Computed values

With r2SCAN+rVV10, we obtain for Cd3MgSe4 in #215 a rms displacement along one axis at 298 K (Mg) of 0.137 Å, a rms displacement along one axis at 298 K (Cd) of 0.148 Å and a rms displacement along one axis at 298 K (Se) of 0.130 Å.
With r²SCAN, we obtain for NpLi4O5 in #87 a rms displacement along one axis at 298 K (Li) of 0.126 Å, a rms displacement along one axis at 298 K (Np) of 0.058 Å and a rms displacement along one axis at 298 K (O) of 0.088 Å.
With r2SCAN+rVV10, we obtain for hexagonal GaS a rms displacement along one axis at 298 K (Ga) of 0.104 Å and a rms displacement along one axis at 298 K (S) of 0.103 Å.
With r2SCAN+U+rVV10, we obtain for Tutton salt Tl2Mn(SO4)2·6H2O a rms displacement along one axis at 298 K (Tl) of 0.182 Å, a rms displacement along one axis at 298 K (Mn) of 0.143 Å, a rms displacement along one axis at 298 K (H) of 0.203 Å, a rms displacement along one axis at 298 K (S) of 0.142 Å and a rms displacement along one axis at 298 K (O) of 0.177 Å.
With r²SCAN, we obtain for KH3F4 in #167 a rms displacement along one axis at 298 K (K) of 0.164 Å, a rms displacement along one axis at 298 K (H) of 0.199 Å and a rms displacement along one axis at 298 K (F) of 0.197 Å.
With r²SCAN, we obtain for CrCaBa2O6 in #225 a rms displacement along one axis at 298 K (Ba) of 0.093 Å, a rms displacement along one axis at 298 K (Ca) of 0.069 Å, a rms displacement along one axis at 298 K (Cr) of 0.068 Å and a rms displacement along one axis at 298 K (O) of 0.102 Å.
With r²SCAN, we obtain for K2BeF4 in Pnma a rms displacement along one axis at 298 K (K) of 0.134 Å, a rms displacement along one axis at 298 K (Be) of 0.111 Å and a rms displacement along one axis at 298 K (F) of 0.152 Å.
Calculations on stannite Cu2MnSnS4 in I-42m with r²SCAN yield a rms displacement along one axis at 298 K (Cu) of 0.132 Å, a rms displacement along one axis at 298 K (Mn) of 0.112 Å, a rms displacement along one axis at 298 K (Sn) of 0.095 Å and a rms displacement along one axis at 298 K (S) of 0.101 Å.
With r²SCAN, we obtain for AlMnNi2 in #225 a rms displacement along one axis at 298 K (Ni) of 0.074 Å, a rms displacement along one axis at 298 K (Mn) of 0.068 Å and a rms displacement along one axis at 298 K (Al) of 0.072 Å.
With r²SCAN, we obtain for Np3CaK4O12 in #229 a rms displacement along one axis at 298 K (K) of 0.123 Å, a rms displacement along one axis at 298 K (Ca) of 0.075 Å, a rms displacement along one axis at 298 K (Np) of 0.057 Å and a rms displacement along one axis at 298 K (O) of 0.124 Å.
Calculations on Ba3HoRu2O9 in P63/mmc with r²SCAN yield a rms displacement along one axis at 298 K (Ba) of 0.091 Å, a rms displacement along one axis at 298 K (Ho) of 0.060 Å, a rms displacement along one axis at 298 K (Ru) of 0.057 Å and a rms displacement along one axis at 298 K (O) of 0.095 Å.
Calculations on OsPr2NaO6 in #14 with r²SCAN yield a rms displacement along one axis at 298 K (Na) of 0.086 Å, a rms displacement along one axis at 298 K (Pr) of 0.074 Å, a rms displacement along one axis at 298 K (Os) of 0.059 Å and a rms displacement along one axis at 298 K (O) of 0.086 Å.
With r2SCAN+U, we obtain for NiSbF5 in #2 a rms displacement along one axis at 298 K (Ni) of 0.098 Å, a rms displacement along one axis at 298 K (Sb) of 0.114 Å and a rms displacement along one axis at 298 K (F) of 0.135 Å.
With r²SCAN, we obtain for Ca8P5Cl in #82 a rms displacement along one axis at 298 K (Ca) of 0.102 Å, a rms displacement along one axis at 298 K (P) of 0.095 Å and a rms displacement along one axis at 298 K (Cl) of 0.140 Å.
Calculations on Al3Ni2Y in #191 with r²SCAN yield a rms displacement along one axis at 298 K (Y) of 0.076 Å, a rms displacement along one axis at 298 K (Ni) of 0.074 Å and a rms displacement along one axis at 298 K (Al) of 0.075 Å.
With r²SCAN, we obtain for NiYP in #194 a rms displacement along one axis at 298 K (Y) of 0.073 Å, a rms displacement along one axis at 298 K (Ni) of 0.075 Å and a rms displacement along one axis at 298 K (P) of 0.071 Å.